Simulation summary

## AgHF$_{2}$ (R$\bar{3}$m), at 8 GPa
PBEsol results
remark: without LO-TO splitting
ω$_{max}$(Γ): 2014 cm^-1

## PbHg$_{2}$ZnTe$_{4}$ (Aem2)
PBEsol results
formation enthalpy: -0.2 eV per atom

## RbInH4 (I-4m2)
HSE06@PBE results
calculated bandgap energy: 4.4 eV

## Ga$_{4}$GeSe$_{8}$ (C2/m)
HSE06@PBE results
calculated minimum vertical band gap: 0.781 eV